formula, space group, functional, remark, result
Pt3AuO6, Cmmm, DFT-r2SCAN, -, average gold spin moment with its induced spin polarisation included 0.90 Bohr magnetons
YMg11In, C2/m, DFT-r2SCAN, -, occupation n_4d per Y atom 2.7; normalized first moment of the occupied Y 4d projected density of states about EF -1.22 eV; occupation n_5s per In atom 1.6; normalized first moment of the occupied In 5s projected density of states about EF -6.06 eV; occupation n_5p per In atom 3.8; normalized first moment of the occupied In 5p projected density of states about EF -2.72 eV
C7H8N2O3S, P-1, r²SCAN+rVV10, -, average Bader volume per C atom 7.8 Å3; average Bader volume per H atom 4.9 Å3; average Bader volume per O atom 15.8 Å3; average Bader volume per N atom 16.3 Å3; average Bader volume per S atom 22.0 Å3
Rb2BeGeBr6, R3, r²SCAN+rVV10, -, energy spacing of the two uppermost valence bands 0.87 eV
CaZn3Si, Imma, DFT-r2SCAN, -, "ε″ (interband, 3 eV) 21; ε″ (interband, 5 eV) 6.3"
KHg2SeBr8, P-1, r²SCAN+rVV10, -, conduction-band effective mass at 8° from [110] 1.6 m₀; conduction-band effective mass at 13° from [1−10] 5.0 m₀; me* at 3° from the ab-plane normal 20 m₀
HfZr2InN, P4/mmm, DFT-r2SCAN, -, volume 18.2 Å3/atom
Tl2HgNpCl6, R3, r²SCAN+rVV10 shifted to the HSE06 gap, -, photon energy at which the direct absorption coefficient reaches 1 μm⁻¹ 2.79 eV; calculated absorption edge offset above Eg 0.09 eV; photon energy at which the direct absorption coefficient reaches 10 μm⁻¹ 4.28 eV; α_dir(589 nm) 0.00 per μm; theoretical maximum power conversion efficiency of a 0.5 μm thick solar cell from direct absorption 4.6 %
VPt6Au, P4/mmm, DFT-r2SCAN, -, worst-axis ρ0λ 16.8 ×10⁻¹⁶ Ω m²
CsK4Pd3F12, Im-3, DFT-r2SCAN, -, minimum palladium–fluorine bond distance d_min 1.96 Å; minimum potassium–fluorine bond distance d_min 2.58 Å; minimum cesium–fluorine bond distance d_min 3.37 Å
NbVAl2, I4/mmm, DFT-r2SCAN, -, spectral width of the indefinite-permittivity range 0.00 eV; average imaginary part of the interband relative permittivity (800–2500 nm) 48
BaLaMnO4, Pnma, r²SCAN+U, -, magnetic moment per atom 0.00 μ_B/atom
HfRuSi, Ima2, DFT-r2SCAN, "metallic, and in good metals electrons carry most of the heat", B/G ratio 1.78; longitudinal sound velocity vL 5.84 km/s; transverse speed of sound 3.31 km/s; average acoustic velocity 3.68 km/s; θ_Debye 440 K; theoretical minimum κL 1.1 W m⁻¹ K⁻¹
CrRh2Zn, P4/mmm, DFT-r2SCAN, -, partial DOS of Cr 3d states at EF per eV and Cr atom 0.73; partial DOS of Rh 4d states at EF per eV and Rh atom 0.65; partial DOS of Zn 3d states at EF per eV and Zn atom 0.007
DyAl2Si2, P-3m1, DFT-r2SCAN, -, shear modulus 47.1 GPa; modulus of elasticity in tension 119 GPa; Poisson's ratio 0.27; ρ 4.55 g/cm^3; B 84.8 GPa; universal anisotropy index (5G_V/GR + KV/KR − 6) 0.60
Sc3Ru4Sb, R-3m, DFT-r2SCAN, -, shear modulus 74.8 GPa; modulus of elasticity in tension 196 GPa; Poisson's ratio 0.31; ρ 8.46 g/cm^3; B 170 GPa; universal anisotropy index (5G_V/GR + KV/KR − 6) 0.20